Computed values

| Crystal | Space group | Case | Functional | Result |
|---|---|---|---|---|
| tetragonal GeBi2S4 | I-4m2 | - | r2SCAN | average volume per atom 25 Å³ per atom |
| tetragonal MgHfN2 | I41/amd | - | r2SCAN | average volume per atom 11 Å³ per atom |
| WFeIr2 | P4/mmm | - | r2SCAN | D(E) averaged from about 0.2 eV below to about 0.2 eV above EF 0.506 states/eV per atom; mean magnitude of the group velocity on the Fermi surface 4.512 10⁵ m/s; GH 220.5 GPa; VRH Young's modulus 548.2 GPa; stiffness matrix element C11 568.9 GPa; stiffness matrix element C12 246.3 GPa |
| cubic MnCoPtAl | F-43m | +1% biaxial strain in the (110) plane | SevenNet-l3i5 (machine-learned potential) | average volume per atom 13 Å³ per atom |
| rhombohedral Pb3Cd2Se5 | R-3m | - | PBEsol | hole effective mass (harmonic mean over directions) 0.398 m0 |
| NaLiInSbS4 | P2/m | - | PET-OMAD-S (machine-learned potential) | lowest zone-center optical phonon frequency (negative if imaginary) 58.77 1/cm |
| HgRhSi2 | P4/nmm | - | HSE06 | average volume per atom 16 Å³ per atom |
| rhombohedral Sc4Ag2LiAl | R-3m | - | PET-OMat-S (machine-learned potential) | bulk modulus 65 GPa |